[PBEsol] YAgSSe in P21, As substituting for Se, 1 in 8: energy of substitution = 2.12 eV
[r2SCAN] monoclinic AuZrGe2 in C2/m, Hg substituting for Au, 1 in 8: energy of substitution = 0.57 eV
[HSE06] rhombohedral In7Te10 in R32, Bi substituting for In (site 3 of 3), 1 in 14: energy of substitution = 1.06 eV
[MACE-MPA-0 (machine-learned potential)] CaRuO4 in I41/amd, La substituting for Ca, 1 in 6: energy of substitution = -1.95 eV
[r2SCAN+D3(BJ)] monoclinic WCl3Br in C2/m, Se substituting for Br, 1 in 6 (remark: doubtful: it includes the strain energy of another functional's geometry): energy of substitution = 1.18 eV
[r2SCAN] CoNiSi4 in Pmmn, Fe substituting for Co, 1 in 4: energy of substitution = 0.74 eV
[vdW-DF2] Sr3Fe3Si2SbO14 in P321, Ni substituting for Fe, 1 in 6 (remark: not the ground state; doubtful: it includes the strain energy of another functional's geometry): energy of substitution = 2.15 eV
[r2SCAN+D3(BJ)-ATM] Sc7BCl12 in R-3, Ti substituting for Sc (next to 6 Cl), 1 in 14 (remark: doubtful: the cells may be in different spin or electronic states, so their differences needn't come from the stated change): energy of substitution = 1.05 eV
[PBEsol] rhombohedral Bi2Au3KRb2 in R-3m, Te substituting for Bi, 1 in 8 (remark: doubtful): energy of substitution = -0.48 eV
[r2SCAN-L] Ir2CuZn5 in I4/mmm, Ru substituting for Ir, 1 in 8 (remark: doubtful: it includes the strain energy of another functional's geometry): energy of substitution = 0.33 eV
[vdW-DF3-opt1] alpha-InCuSe2, Pt substituting for Cu, 1 in 8: energy of substitution = 1.29 eV
[r2SCAN+rVV10] Ni3Sb2As2 in P21/c, Co substituting for Ni (8-fold site), 1 in 12 (remark: doubtful: it includes the strain energy of another functional's geometry): energy of substitution = 0.30 eV